We ran revTPSS on brucite-type MnH2O2 (remark: not the ground state) and found that its magnetic moment per atom is 1.0 μB per atom. We ran vdW-DF-cx on hcp Ni in P6_3/mmc (ferromagnetically ordered) and found that its magnetic moment per atom is 0.6 μB per atom. Experiment gives Ni (fcc, Fm-3m) a saturation moment per atom of 0.61 μB. We ran LDA (VWN) on alpha-CoI2 in P-3m1 (remark: not the ground state) and found that its magnetic moment per atom is 0.9 μB per atom. When Mn4FeNiB4 in C2/m is calculated with DFT (PBE), the magnetic moment per atom is 0.8 μB per atom.